Computed values

formula; symmetry; case; functional; remark; result
the reaction Co(tmeda)Cl2* → Co(tmeda)Cl* + Cl* on Co/Si-terminated CoSi(100); -; tmeda: tetramethylethylenediamine; rev-vdW-DF2; "this method missed its lab check; the top lies below the separated reactants or products"; "activation energy from the adsorbed reactant 0.14 eV; E_TS − E(gas-phase reactant) -3.58 eV"
near-interface H interstitial at coherently strained Al₀.₂₅Ga₀.₇₅N on GaN(0001); -; 5.0 Å into the Al0.25Ga0.75N from interface 1, the Ga face, (0001), of GaN against Al0.25Ga0.75N, bonded to 1 N at charge +1, bonded to 1 Al + 2 Ga at charge -1; HISS; "one site in one model; shallow levels aren't counted"; "q(E_F = E_VBM), GaN 1 e; stable charge q at the GaN conduction-band edge Fermi level position -1 e"
clean (111) surface of rhodium; -; "surface Rh atom (bonded to 9 Rh, and to C of the adsorbate; 0.1 Å above the adsorbate-free surface's top heavy atom) beside the adsorbed product of the step RuCp2 → Ru(C5H5)* + C5H5*, coverage 1.01 per nm²"; r2SCAN ΔSCF on r2SCAN+rVV10 geometries; "its lab check passed, but had no case like this; the product may have lower forms"; "binding energy E_b of the rhodium 3d5/2 level with respect to the Fermi energy after calibration to one experimental line 307.02 eV; ΔE_B(Rh 3d5/2) relative to the substrate line -0.20 eV; ΔBE_initial(Rh 3d5/2) vs. substrate peak -0.39 eV; final-state (screening) contribution to the Rh 3d5/2 binding energy shift from the substrate line 0.19 eV"
α-cristobalite SiO2(101) with 4.9 Si-CH3 per nm²; -; "O atom (in C5H8O2; bonded to C, and to Si of the surface; accepting an H bond from O) of reacted acetylacetone (enol) (turned into C6H11O2 (with CH3 from the slab, on Si)), coverage 0.61 per nm²"; HSE06 ΔSCF on r2SCAN+rVV10 geometries; "not checked against measurements; other products may be lower"; O 1s core-level shift vs. C-bonded O in gaseous Hacac -0.41 eV
AlP; F-43m; Sb on Al's site at the intrinsic stacking fault on (111), charge 0, relative to its site in the bulk; PBEsol on rescaled r2SCAN geometries (VASP); not checked against measurements; "E_site at d = 0.4 Å from the fault center (cation-face side, hexagonal layer) -0.221 eV; relative defect energy ΔE at a hexagonal (h) site 2.8 Å from the fault mid-plane towards the anion-polar face -0.042 eV"
acac adsorbed on Al/Ir-terminated IrAl(110); -; acac: acetylacetonate; RPBE//rev-vdW-DF2; the same calculation in rev-vdW-DF2 missed its lab check; reaction energy to form it from the gases CH₄, H₂O and H₂ 6.31 eV
GaP; -; arsenic atom occupying a phosphorus lattice site (AsP), neutral, 1e20 defects/cm³; r2SCAN + T-matrix and Boltzmann transport; this method missed its lab check; "mean inverse phonon lifetime at 0.5 THz from defect-induced force-constant changes alone 0.00012 ns⁻¹; mean inverse phonon lifetime at 1 THz from defect-induced force-constant changes alone 0.0022 ns⁻¹; mean inverse phonon lifetime at 1.5 THz from defect-induced force-constant changes alone 0.016 ns⁻¹; mean inverse phonon lifetime at 2 THz from defect-induced force-constant changes alone 0.095 ns⁻¹; mean inverse phonon lifetime at 3 THz from defect-induced force-constant changes alone 3.5 ns⁻¹"
amorphous SiO2 with one OH group to six Si (modelled as Si36O75H6); -; one CO molecule; PBE0-D3(BJ) on r2SCAN+rVV10 geometries; "not checked against measurements; the glass is a bond-switching model; in some cells one of the path's saddles is unconfirmed, so the barrier may be too low, or what the saddle joins is unconfirmed, or the top is approximate, as no saddle converged"; "activation energy for permeation, from the gas phase to the top of the easiest path through the glass (median of 5 cells) 0.65 eV; median diffusion barrier over 5 cells (highest point on the lowest-barrier path through the glass, relative to the lowest-energy site) 0.96 eV"